Task: estimate the CCSD(T) with measured sublimation enthalpies and rev-vdW-DF2's formation energy of the solid result for the reaction RuCp2(g) + 5/2 AlH(CH3)2(g) → RuAl(s) + 3/2 Al(CH3)3(g) + 7/2 CH3CCH(g).
Answer: ΔHr at 298 K 2.21 eV

Task: estimate the ωB97M-V with measured sublimation enthalpies result for the reaction Ir(CH2CHCHCH2)Cp(g) + 2/3 O2(g) → Ir(s) + CpH(g) + 5/6 CH2CHCHCH2(g) + 2/3 CO2(g) (remark: this method missed its lab check).
Answer: ΔHr at 298 K -3.09 eV

Q: What does ωB97M(2) with measured sublimation enthalpies and rev-vdW-DF2's formation energy of the solid give for the reaction Co(iPr-amd)2(g) + 4 SiH2I2(g) → CoSi2(s) + 2 SiI4(g) + 4 CH3CCH(g) + 2 CH3CN(g) + 10 H2(g) + N2(g) (iPr-amd: N,N'-diisopropylacetamidinate) (remark: the same calculation in ωB97M-V missed its lab check)?
A: The ΔHr at 298 K is 9.27 eV.

Q: What does CCSD(T) with measured sublimation enthalpies give for the reaction NiCp(NO)(g) + 5/2 H2(g) → Ni(s) + 5/2 C2H4(g) + NO(g)?
A: The ΔHr at 298 K is 0.75 eV.